formula & space group & case & theory & remark & result \\
\hline
gas-phase ion-pair formation e⁻ + MnCp(C2H4)(CO)2 → MnCp(CO)2⁻ + C2H4⁺ + e⁻ & - & - & PBE0-D3(BJ)//ωB97X-D3(BJ) & not checked against measurements; the double hybrid and the other functionals disagree & reaction threshold energy from thermochemistry at 0 K 10.06 eV \\
A-lanthanum sesquioxide & - & N_{O} defect, spin state with total moment 1 μB for defect charge 0 and 0 μB for defect charge -1 & DFT-HSE06 & the host also self-traps holes; such energies were too low in their lab check & vertical luminescence energy for valence-band hole capture, initial defect charge -1 1.43 eV; optical ionization energy (vertical) for hole detrapping from charge 0 3.19 eV \\
zinc monoselenide (ZnSe) & F4̄3m & sodium on the zinc sublattice at the Se-core 30° Shockley partial dislocation, b = 1/6⟨112⟩, ξ ∥ ⟨110⟩, slip plane (111), lowest-energy core configuration found, one defect every 16.0 Å along the line & DFT-r2SCAN & this method missed its lab check in Si; the core shifts or is rebuilt, so it depends on the defects' spacing; includes the potential of a charged line, which depends on the cell & E_b to the dislocation (E_b > 0 attractive), E_F − E_VBM = 0.59 eV 1.14 eV; E_b to the dislocation (E_b > 0 attractive), E_F − E_VBM = 1.77 eV 0.19 eV \\
gas-phase reaction FeCp2 + H2O → FeCp(OH) + CpH & - & - & transition-state theory on r²SCAN-D4//PBE0-D3(BJ) & not checked against measurements; the products need a change of spin; the barrier from the reactants' complex may be much higher & log10 of the pseudo-first-order rate coefficient (s⁻¹) at 200 °C under 100 Pa of the co-reactant -15.9 \\
zirconium(IV) silicate (ZrSiO₄) & I4₁/amd & Y_{Zr}–F_{O} complex, charge +1, spin 1/2, about C1 symmetry, nucleus: O with 1 Si at 1.60 Å, 1 Zr at 2.21 Å and 1 Y at 2.33 Å, 2.53 Å from the atom with the most spin & DFT-HSE06 & - & ¹⁷O A-tensor eigenvalue of smallest magnitude 5.94 MHz; ¹⁷O HFC principal value A_ii (second largest in magnitude) 6.18 MHz; largest-magnitude principal value of the ¹⁷O hyperfine tensor -23.4 MHz; core contribution to the ¹⁷O Fermi contact term 8.09 MHz \\
Sr and Sn co-doped wurtzite AlN (25% and 25% of cation sites, respectively) & - & stress-free, Al₂₄Sr₁₂Sn₁₂N₄₈ SQS supercell, one configuration, monodomain & DFT-r2SCAN & not checked against measurements; the gap is narrow, which makes responses unsure & piezoelectric tensor component e33 1.33 C/m2; piezoelectric tensor component e31 -0.13 C/m2; piezoelectric tensor component e15 -0.17 C/m2; clamped-film piezoelectric coefficient e31,f -0.64 C/m2 \\
shorted capacitor of wurtzite Al0.67Sc0.33N (0001) on Mo(110) and under Ru(0001) & - & 8 cation planes thick, ordered alloy with zigzag chains of the rarer cation, bcc Mo and hcp Ru strained to fit the film, abrupt single-domain model, at the bottom electrode & RPBE on r²SCAN+rVV10 geometries & the same calculation in r2SCAN+rVV10 missed its lab check; includes any change in the interface's bonding & electron barrier with polarization pointing away from the electrode minus that with it pointing toward the electrode -0.27 eV \\
protolytic equilibrium [Fe(C₁₀H₁₃N₂O₈)(H₂O)] ⇌ [Fe(C₁₀H₁₂N₂O₈)(H₂O)]⁻ + H⁺ in aqueous medium & - & ligand, in any protonation state: ethylenediaminetetraacetate & ωB97M-V/C-PCM//B3LYP-D4 with no outer waters and a literature proton hydration energy & the same calculation in ωB97M-V/SMD missed its lab check & acid dissociation exponent at 25 °C -5.4 \\